{"formula": "In2O3 (Ia-3) with W on 6.25% of the In sites (1.9×10²¹ cm⁻³)", "case": "periodic array of neutral dopants, site beside 6 O, at the undoped r2SCAN lattice, site symmetry 2, no spin-orbit coupling", "xc": "DFT (r2SCAN)", "remark": "not checked against measurements; another form is close in energy, and other methods may prefer it", "mean energy of the second-lowest majority-spin W d level in the conduction band (above the valence band edge) [eV]": 4.26, "bottom of the second-lowest majority-spin W d level in the conduction band (above the valence band edge) [eV]": 4.09, "top of the second-lowest majority-spin W d level in the conduction band (above the valence band edge) [eV]": 4.48, "filling of the second-lowest majority-spin W d level in the conduction band [%]": 0.0, "share on W of the second-lowest majority-spin W d level in the conduction band [%]": 56}